Sc3Co2Ga [P4/mmm], -2.4% uniaxial strain along [001] by r2SCAN meta-GGA => density of states within about 0.2 eV of the Fermi level 0.406 states/eV per atom, spin polarisation near the Fermi level 39.20 %, largest spin moment on one atom 1.336 μB, uniaxial stress, positive in tension -2.575 GPa
monoclinic GaIn$_{3}$As$_{3}$Sb [Cm] by TPSSh => calculated smallest direct gap 0.294 eV